Simulation summary

HSE06-D3(BJ)//r²SCAN+rVV10 with a ωB97M-V cluster correction run on hydrogen-passivated Si(100)-2×1 surface with one H bonded to each dimer Si atom, reaction Si-H* + PO(OMe)3 → Si-PO(OMe)2* + MeOH (ligand exchange on a hydrogen-ended surface), 1.18 nm² surface cell (remark: not checked against measurements) finished: initial-state adsorption energy ΔE_ads (negative if energetically favourable) = -0.58 eV, overall reaction energy ΔE (isolated reactants → isolated products) = 0.31 eV, energy of the adsorbed products relative to the separated reactants, prior to desorption = 0.05 eV, desorption energy of the gas-phase product = 0.26 eV
RPBE//r²SCAN+rVV10 run on α-cristobalite SiO2(101) with a single-silanol surface concentration of 4.9 × 10¹⁴ cm⁻², reaction La-O-H* + SiCl4 → La-O-SiCl3* + HCl (next cycle's ligand exchange; following O-H* + LaCp3 → O-La(C5H5)2* + CpH and then O-La(C5H5)2* + H2O → O-La(C5H5)(OH)* + CpH and then O-La(C5H5)(OH)* + H2O → O-La(OH)2* + CpH; the grafted La is bonded to two O and two OH of the surface), 1.63 nm² surface cell (remark: not checked against measurements; the starting surface has a lower form) finished: initial-state adsorption energy ΔE_ads (negative if energetically favourable) = -0.17 eV, overall reaction energy ΔE (isolated reactants → isolated products) = -0.68 eV, energy of the adsorbed products relative to the separated reactants, prior to desorption = -0.57 eV, desorption energy of the gas-phase product = -0.11 eV